With HSE06 hybrid DFT, we obtain for EuFCl (P4/nmm) a largest spin moment on one atom of 6.726 μB. Calculations on Y₄Ir₄Ga (C2/m) with r2SCAN meta-GGA yield a lattice constant a of 10.40 Å, a lattice constant b of 4.085 Å and a lattice constant c of 9.492 Å. Calculations on bismuth substituting for calcium in CaCrF₆ (R3̄) (1 in 4) with r2SCAN meta-GGA yield a net spin moment of the cell of 9 μB and a largest spin moment on one atom of 1.989 μB. Calculations on a sheet of ZrSn4S2Se8 (Cm) (1 layer) with SevenNet-0+D3(BJ) (machine-learned potential) yield a cleavage energy of 0.31 J/m².